{"compound": "tetragonal Sc2Zr2CoNiZn2", "space_group": "No. 107", "method": "PET-OMat-S (machine-learned potential)", "S-wave velocity of the polycrystalline material [km s⁻¹]": 2.484, "Debye temperature ΘD from the average sound velocity [K]": 320.2}